Computed values

Q: What does r²SCAN give for Sr4Pd5As3 in P-6m2?
A: The volume is 23.7 Å³/atom.

Q: What does rev-vdW-DF2 give for Nb5Te2 in I4/mmm?
A: The volume is 21.0 Å³/atom.

Task: estimate the r²SCAN result for MnCr2Se2S2 in F-43m.
Answer: volume 20.0 Å³/atom

Q: What does r²SCAN give for NaAg2In5 in Immm?
A: The volume is 24.9 Å³/atom.

Q: What does r2SCAN+rVV10 give for MgPdAl in Pnma?
A: The volume is 16.5 Å³/atom.

Task: estimate the r²SCAN result for Ni2SbTe in P-6m2.
Answer: volume 17.7 Å³/atom

Q: What does r²SCAN give for Mn7Si3O14 in P21?
A: The volume is 11.3 Å³/atom.

Task: estimate the r2SCAN+rVV10 result for Co3Ni13 in Im-3m.
Answer: volume 10.4 Å³/atom